DFT results

hydroxyl-covered (0001) face of alpha-Al₂O₃ bearing 15.3 bridged OH groups per square nanometre, Al atom (in C4H10Al; bonded to 2 C, and to 2 O of the surface) of the adsorbed product of the step O-H* + AlEt3 → O-AlEt2* + C2H6, adsorbate coverage of 0.73 per nm²; HSE06 ΔSCF on r2SCAN+rVV10 geometries (remark: its lab check passed, but had no case like this; its calibration, in a metal, may not carry over; the product may have lower forms); Al 2p3/2 XPS binding energy referred to the vacuum level of the surface before adsorption and calibrated to a single measured peak 76.97 eV